Computed values

Within GGA-PBEsol, B diffusion along the Σ5 (001) twist grain boundary in bcc Mo (remark: the same calculation in r2SCAN missed its lab check) is found to have a Q along [310] (formation + migration) of 1.81 eV, a Q along [-130] (formation + migration) of 1.81 eV, a minimum activation energy over directions, referenced to bulk diffusion of 0.57 eV and a minimum Q<sub>gb</sub> plus segregation energy, relative to lattice diffusion of -2.79 eV.
Within PBEsol ΔSCF on HSE06 geometries, a Zn atom (bonded to 4 O at 1.92 to 2.08 Å; 3.3 Å from the defect's centre; 1.7 Å into the amorphous InGaZnO4 from the interface) at an O vacancy with added 2 H (charge +4; 1.9 Å into the amorphous InGaZnO4 from the interface) in a stack of all-amorphous Al<sub>2</sub>O<sub>3</sub>-on-InGaZnO<sub>4</sub> stack (remark: atoms' shifts narrowly missed their lab check; one small model of the interface; includes a wider rearrangement of the stack; atoms move off their sites; the passivant doesn't stay bonded at the defect) is found to have a Zn 2p chemical shift relative to the same atom in the absence of the defect of 0.62 eV, an initial-state Zn 2p binding energy shift relative to the same atom in the defect-free structure of 0.60 eV and a final-state relaxation contribution to the Zn 2p BE shift vs. the same atom with no defect of 0.02 eV.
Within rev-vdW-DF2, MeOH adsorbed on bare TaC(100) (coverage 0.78 per nm², intact) (remark: the same calculation in r2SCAN+rVV10 missed its lab check) is found to have an adsorption energy, defined as E(adsorbate/surface) − E(surface) − E(free adsorbate) of -0.88 eV.
the gas-phase dissociation NbCl4(NEtMe)⁻ → NbCl3(NEtMe) + Cl⁻ was studied in ωB97M-V//ωB97X-D3(BJ) (remark: not checked against measurements), where its dissociation energy at 0 K equals 2.13 eV.
Within DD-PBE0 on HSE06 geometries, a Rh substitutional on Ti in rutile (titanium(IV) oxide) (q = +1, S = 1, approx. Cs point group) is found to have a net unpaired spin on all oxygen atoms combined of 0.99 electrons, a net unpaired spin on all rhodium atoms combined of 1.03 electrons and a net unpaired spin on all titanium atoms combined of -0.03 electrons.
Within HSE06 ΔSCF on r2SCAN+rVV10 geometries, a C atom (in C5H16NSi, which has no bond to the surface; bonded to 3 H and Si; C-Si 1.85 Å; one of 2 alike) of reacted SiMe3(NMe2) (turned into C5H16NSi (with H from the slab, with no bond to the surface)) on α-quartz SiO<sub>2</sub>(10-10) (vicinal silanol density 7.6 nm⁻²) (0.76 nm⁻² coverage) (remark: not checked against measurements; other products may be lower) is found to have a C 1s core-level shift relative to C bonded to 3 H and one Si in gas-phase SiMe3(NMe2) of 0.77 eV.
Within HSE06, an N vacancy with added F near the SiO<sub>2</sub>/GaN(1-100) interface (in the GaN, 0.5 Å away from interface 1) (remark: one site in one model; a metastable level; this method missed its lab check) is found to have a trap energy E<sub>T</sub> − E<sub>V</sub> for the +2/+1 transition, with respect to the GaN valence band of 1.88 eV and a trap energy E<sub>T</sub> − E<sub>V</sub> for the +1/0 transition, with respect to the GaN valence band of 1.60 eV.
Within r²SCAN, an In atom (bonded to 5 O; to 6 O without the defect; 2.47 Å from the defect) at an O vacancy (charge +2; the missing O was bonded to 1 In and 3 Zn; nearest metals Zn at 1.8 Å, In at 2.5 Å, Zn at 2.5 Å, Zn at 2.6 Å and In at 3.3 Å) in amorphous In-Zn oxide (In:Zn = 1:2) (remark: such values missed their lab check, which had only other elements; a learned potential made the glass; includes a lasting rearrangement of the glass) is found to have a ¹¹⁵In nuclear quadrupole coupling constant (C_Q) of 80 MHz and an electric-field-gradient (EFG) asymmetry η of 0.59.
A Cl substitutional on O neighboring a Si substitutional on Zr in monoclinic zirconium(IV) oxide (charge +1, on the O site with 3 Zr at 2.05 to 2.16 Å, atom: Si with 5 O at 1.71 to 1.86 Å and 1 Cl at 2.32 Å, part of the defect) was studied in HSE06 ΔSCF on r2SCAN geometries (remark: such values missed their lab check; the frozen core may make Si's shifts 10 to 20% too large), where its Si 2p XPS chemical shift vs. Si on the Zr site (q = 0) equals 0.34 eV.
A Cd substitutional on Ga neighboring a F substitutional on N in wurtzite gallium mononitride (space group P6<sub>3</sub>mc, No. 186) (charge -1, atom: F with 2 Ga at 1.88 to 2.03 Å and 1 Cd at 2.24 Å, part of the defect) was studied in PBEsol ΔSCF on r2SCAN geometries (remark: such values missed their lab check, which had only other elements), where its F 1s XPS chemical shift vs. F on the N site (q = +2) equals -2.38 eV.
Within RPBE, Au solute at the Σ3 (111)[1-10] STGB in fcc Cu (areal solute density 1/0.66 nm⁻²) (remark: only its sign in r2SCAN was checked against measurements) is found to have a Rice-Wang change in work of separation per solute atom, solute at its most stable site on either fracture surface (negative if embrittling) of -0.53 eV.
An O atom (bonded to 3 In and 1 Ga; 3.94 Å from the defect) at interstitial H (charge +1; as a hydroxyl; nearest metals Zn at 2.5 Å, In at 2.8 Å, In at 2.9 Å, In at 2.9 Å and In at 3.0 Å) in amorphous In-Ga-Zn oxide (In:Ga:Zn = 10:1:1) was studied in LAK on r2SCAN geometries (remark: such values missed their lab check; a learned potential made the glass; the sign means little, as η is near 1), where its ¹⁷O quadrupolar coupling constant C_Q equals -2.09 MHz.